Calculated properties

* (110) face of silicon capped with hydrogen atoms, reaction SiH4(g) + H* → SiH3* + H2(g) (exchange with a surface group; the molecule's Si atom gives one of its own H atoms to the leaving group, and takes the surface's) at a surface Si atom, 1.25 nm² cell: ωB97M-V//r²SCAN+rVV10 with a CCSD(T) cluster correction (remark: not checked against measurements) transition-state energy relative to the adsorbed state 2.54 eV, apparent activation energy (TS relative to the separated reactants) 2.38 eV, backward barrier from the adsorbed products 2.45 eV, overall kinetic barrier for reaction and desorption (largest cumulative climb between any state and a later one) 2.54 eV
* Si(110) surface with its remaining dangling bonds terminated by H, reaction AsH3(g) → AsH2* + H* (dissociative adsorption; AsH2 goes to the Si atom and H to the Ge atom) at two bonded surface atoms (bare Si and bare Ge), 1.25 nm² cell: rev-vdW-DF2//r²SCAN+rVV10 (remark: r2SCAN+rVV10 missed its lab check on barriers) transition-state energy relative to the adsorbed state 0.55 eV, apparent activation energy (TS relative to the separated reactants) -0.09 eV, reverse barrier height E_b,rev 1.73 eV
* OH-terminated α-cristobalite SiO2(101), 4.9 single SiOH/nm², reaction O-H* + SiMe3Cl → O-SiMe3* + HCl (first ligand exchange), 1.63 nm² cell: rev-vdW-DF2//r²SCAN+rVV10 (remark: r2SCAN+rVV10 missed its lab check on barriers) transition-state energy relative to the adsorbed state 1.00 eV, apparent activation energy (TS relative to the separated reactants) 0.48 eV, backward barrier from the adsorbed products 0.96 eV, overall kinetic barrier for reaction and desorption (largest cumulative climb between any state and a later one) 1.00 eV
* bare (100) face of TiN, reaction MoCl5 → MoCl5* (between the inhibitors) at a full inhibitor layer of methanethiol (bound by MeSH → CH3S* + ½ H2; 6.2 per nm²), 1.78 nm² cell: r²SCAN+rVV10 (remark: not checked against measurements; its electronic state is in doubt; the adsorbed precursor is ionized, so this holds only at about one per cell; the top may be a constrained point on the way into the layer) ΔE‡ (from the adsorbed state) 0.29 eV
* NH2/NH-terminated a-Si3N4 (4.3 NH2 nm⁻², 4.3 NH nm⁻²), etch step (*N)2(*NH)Si(NH2) + H2O(g) → (*N)(*NH)Si(NH2)(OH) + *NH (H2O breaking the Si-N back bond (to *N)), at the Si that starts bonded to N at 1.71, N at 1.71, N at 1.81 and N at 1.85 Å, whose 1.85 Å bond breaks, 1.16 nm² cell: rev-vdW-DF2//r²SCAN+rVV10 (remark: r2SCAN+rVV10 missed its lab check on barriers; a higher saddle may lie on the way; its edge-sharing tetrahedra may be unusually reactive; one patch of a glass that a learned potential made; one site of one small amorphous model; the surface is metastable, as it has a lower form) intrinsic activation barrier (referenced to the adsorbed reactants) 1.42 eV, E(TS) − E(separated reactants) 0.76 eV, back-reaction barrier 2.47 eV
* a-Al2O3 with a surface OH coverage of 7.2 per nm², reaction C6H4N3* + H2 → benzotriazole + H* at a full inhibitor layer of benzotriazole (bound by benzotriazole + OH* → C6H4N3* + H2O; 3.6 per nm²), 1.11 nm² cell: rev-vdW-DF2//r²SCAN+rVV10 (remark: r2SCAN+rVV10 missed its lab check on layers' densities and losses; includes a surface proton's move; one patch of a glass that a learned potential made; other bonds change too; the slab has a lower form) ΔE‡ (from the adsorbed state) 1.70 eV
* a-HfO2 with a surface OH coverage of 6.7 per nm², reaction Ru(dmpd)2 → Ru(dmpd)* + dmpd* (Ru(dmpd)2 = bis(2,4-dimethylpentadienyl)ruthenium), 1.19 nm² cell: HSE06-D3(BJ)//r²SCAN+rVV10 (remark: r2SCAN+rVV10 missed its lab check on barriers; a lower path may exist; crowded by its periodic images; one patch of a glass that a learned potential made; other bonds change too; the saddle may be that of another motion) ΔE‡ (from the adsorbed state) 2.98 eV, apparent barrier (transition state vs. separated reactants) 1.26 eV
* amorphous Si44O66 (SiOₓ, x = 1.5), reaction Si-Si + NH3 → Si-NH2 + H-Si of one molecule with one Si-Si bond, at one 2.34 Å bond picked as typical, with the attacked Si bonded to 2 O and 2 Si, and the leaving Si to 4 Si at angles of 96°, 97° and 104° to the bond: rev-vdW-DF2 on r²SCAN+rVV10 geometries (remark: barely checked against measurements; the glass is a bond-switching model; other bonds change too; probably about 0.2 eV too low, to judge by coupled cluster on molecules; the highest of 2 saddles; includes the molecule's move from another atom, where it may react more easily) reaction barrier measured from the molecule's most stable state beside the bond 3.19 eV